## MoNi4 (I4/m, #87)
r2SCAN meta-GGA results
phonon energy below which half of the resistivity at 77 K lies: 21 meV

## LaMg2 (P63/mmc)
r2SCAN meta-GGA results
phonon energy below which half of the resistivity at 77 K lies: 6.6 meV

## MgRhB (P6222, #180)
r2SCAN meta-GGA results
phonon energy below which half of the resistivity at 77 K lies: 14 meV

## Lu3NiGa5 (P-62m, #189)
r2SCAN meta-GGA results
phonon energy below which half of the resistivity at 77 K lies: 14 meV

## A15 Mo3Os (Pm-3n)
r2SCAN meta-GGA results
phonon energy below which half of the resistivity at 77 K lies: 12 meV

## TiMo4 (R-3m, #166)
r2SCAN meta-GGA results
phonon energy below which half of the resistivity at 77 K lies: 23 meV

## HfZn2Sn (P4/mmm, #123)
r2SCAN meta-GGA results
phonon energy below which half of the resistivity at 77 K lies: 12 meV

## NdRh2P2 (P4/nmm, #129)
r2SCAN meta-GGA results
phonon energy below which half of the resistivity at 77 K lies: 14 meV